Q: What does DFT (r2SCAN) give for cubic Zn$_{3}$BeTe$_{4}$ (space group #215)?
A: The magnetic moment is 0.0 μB per atom.